Zr-substituted HfO2 (monoclinic, P21/c) with a Zr cation fraction of 75%, stress-free, Zr24Hf8O64 SQS supercell, one configuration by r2SCAN+rVV10 => mean static k value at fixed strain 19.1, smallest principal value of εr^S (static) 15.6, intermediate principal value of the clamped static dielectric tensor 20.0, highest principal static relative permittivity at constant strain 21.8
reaction Ru(C6H6)(chd)* → Ru(cyclo[CH2CHCHCHCHCH])(C6H6)* + H* on Ru(0001), chd: 1,3-cyclohexadiene by harmonic transition-state theory on r2SCAN+rVV10//rev-vdW-DF2 (remark: the same calculation in rev-vdW-DF2 missed its lab check on barriers) => base-10 logarithm of the forward reaction rate constant in s⁻¹ at 200 °C -0.3, base-10 logarithm of the forward reaction rate constant in s⁻¹ at 300 °C 1.9, base-10 logarithm of the forward reaction rate constant in s⁻¹ at 400 °C 3.5, common logarithm of the rate constant of the back reaction in s⁻¹ per site, at 300 °C and unit coverages -23.8, base-10 logarithm of the reactive sticking coefficient at 300 °C 0.0
single Li atom on freestanding 1T-HfSe2 monolayer with two Se vacancies at nearest sites on opposite faces, initial adsorption site, periodic layer of 46 atoms per supercell by r2SCAN+rVV10 => E_HOMO − E_vac (atom side) -4.61 eV, absolute LUMO level on the vacuum scale, atom side -4.50 eV
vacant O site with 2 hydrogen atoms introduced, located close to where amorphous Al2O3 meets the (001) face of bixbyite In2O3, in the bixbyite In2O3 region, d = 7.3 Å from interface 1 by HSE06 hybrid DFT (remark: one site in one model; the passivant doesn't stay bonded at the defect; an unsure charge correction; this method missed its lab check) => charge-transition level (+4/+2) above the valence band edge of bixbyite In2O3 2.33 eV